Simulation summary

Task: estimate the ωB97M-V//r2SCAN+rVV10 result for the reaction Mo(CO)6 → Mo(CO)5* + CO on α-cristobalite SiO2(101) with 4.9 NH2 per nm² (1.63 nm² cell) (remark: r2SCAN+rVV10 missed its lab check on barriers; the slab has a lower form; the surface is metastable, as it has a lower form).
Answer: activation energy Ea referenced to the adsorbed state 1.13 eV and apparent activation energy relative to the separated reactants 0.60 eV